DFT results

1. C7H10O5 in P2_1, 1.5 GPa: rVV10 (remark: doubtful: two programs disagree under rVV10) conduction-band effective mass 3.93 m₀
2. MgZnHg4Te6 in Cm: r²SCAN conduction-band effective mass 0.03 m₀